Simulation summary

InSnTe2 (space group P4/mmm), +1% biaxial strain in the (001) plane, other dimensions held
functional: LDA
min. optical phonon freq. at Γ (imag. as negative): 32.60 1/cm

L10 PtPd (space group P4/mmm), -0.5% biaxial strain in the (001) plane
functional: EAM (force field)
min. optical phonon freq. at Γ (imag. as negative): 122.2 1/cm

C2SiZr (space group P4/mmm)
functional: PBEsol
min. optical phonon freq. at Γ (imag. as negative): -376.0 1/cm

HfTe4Ti (space group Pc)
functional: PET-MAD-S 1.6 (machine-learned potential)
min. optical phonon freq. at Γ (imag. as negative): 49.13 1/cm

Cd4Se3Te (space group P3m1), -1.5% uniaxial strain along [0001]
functional: PBEsol
min. optical phonon freq. at Γ (imag. as negative): 22.71 1/cm

Ga2AlAs3 (space group Imm2), +1% biaxial strain in the (001) plane
functional: GFN1-xTB (tight binding)
min. optical phonon freq. at Γ (imag. as negative): 62.44 1/cm

Sc2YAlO6 (space group R3)
functional: MACE-MPA-0 (machine-learned potential)
min. optical phonon freq. at Γ (imag. as negative): 161.5 1/cm

IMgN3Zr2 (space group P4/mmm)
functional: PBEsol
min. optical phonon freq. at Γ (imag. as negative): 34.56 1/cm